Simulation summary

Q: What does r2SCAN+U give for CaCo₁₅(CO₃)₁₆ (R3̄)?
A: The mass density is 4.10 g cm⁻³ and the energy relative to the most stable decomposition products is 5 meV per atom.